Computed values

YbBa2SeO6 (Fm-3m) / DFT-r2SCAN / calculated band gap: 0.09 eV
Am3YN4 (Cmmm) / DFT-HSE06 / calculated band gap: 0.00 eV